Simulation summary

rhombohedral BaTiO3 [R3m], at 10 GPa; DFT (r2SCAN) (remark: doubtful: two programs disagree under PBEsol); shortest distance from Ti to its first shell of neighbours: 1.966 Å
ZrTiTe4 [P2/m]; r2SCAN+D3(BJ); shortest distance from Ti to its first shell of neighbours: 2.786 Å; longest distance from Ti to its first shell of neighbours: 2.798 Å